Simulation summary

With DFT-LDA, we obtain for substitutional Sn on the Al site (Sn<sub>Al</sub>) in trigonal ordered In<sub>0.5</sub>Al<sub>0.5</sub>N (P3m1) (substituted fraction x = 1/9) a substitution energy of 3.52 eV.
With PET-OMat-S (machine-learned potential), we obtain for substitutional Ga on the Ge site (Ga<sub>Ge</sub>) (next to 3 Ag and 6 Y) in trigonal YAgGe (yttrium silver germanide) (P31m) (substituted fraction x = 1/9) a substitution energy of 0.65 eV.
Calculations on Sn substituting for Ga (site 2 of 2) in InGa2Al3P6 (Cm) (1 in 6) with SevenNet-l3i5+D3(BJ) (machine-learned potential) yield a substitution energy of 0.60 eV.
Calculations on S substituting for C in Zr3CN (R3c) (1 in 6) with r2SCAN meta-GGA yield a substitution energy of -1.31 eV.
With rev-vdW-DF2, we obtain for substitutional As on the S site (As<sub>S</sub>) (next to 3 Zr) in trigonal ordered Hf<sub>0.5</sub>Zr<sub>0.5</sub>S<sub>2</sub> (P-3m1) (substituted fraction x = 1/16) a substitution energy of 2.73 eV.
With SCAN, we obtain for substitutional Sn on the Ga site (Sn<sub>Ga</sub>) in hexagonal GaAl<sub>2</sub>N<sub>3</sub> (gallium aluminum nitride) (P6<sub>3</sub>mc) (substituted fraction x = 1/8) (remark: doubtful: it includes the strain energy of another functional's geometry) a substitution energy of 3.92 eV.
Calculations on O substituting for N (next to 4 In and 2 Sc) in Sc2InN3 (I4/mmm) (1 in 15) with SevenNet-0 (machine-learned potential) yield a substitution energy of -2.37 eV.
With DFT (PBEsol), we obtain for substitutional Al on the In site (Al<sub>In</sub>) in orthorhombic ordered Sc<sub>0.75</sub>In<sub>0.25</sub>N (Pmmm) (substituted fraction x = 1/4) a substitution energy of -2.59 eV.